Calculated properties

Formula & Case & Functional & Remark & log10[k₊ (s⁻¹)] for the forward reaction at 250 °C \\
\hline
a-HfO$_{2}$ (6.7 OH/nm²) & reaction C2H5S2* → C2H4S + S* + H* at a full inhibitor layer of 1,2-ethanedithiol (bound by ethanedithiol + OH* → C2H5S2* + H2O; 3.3 per nm²), 1.19 nm² supercell & transition-state theory on rev-vdW-DF2//r²SCAN+rVV10 & r2SCAN+rVV10 missed its lab check on layers' densities and losses; one patch of a glass that a learned potential made; with estimated vibrations & -6.6 \\
clean (100)-oriented TiN surface & reaction C2F3O2* → C2F3O* + O* at a full inhibitor layer of CF3COOH (bound by CF3COOH → C2O2F3* + ½ H2; 5.6 per nm²), 1.78 nm² supercell & transition-state theory on rev-vdW-DF2//r²SCAN+rVV10 & r2SCAN+rVV10 missed its lab check on layers' densities and losses; with estimated vibrations & -12.3 \\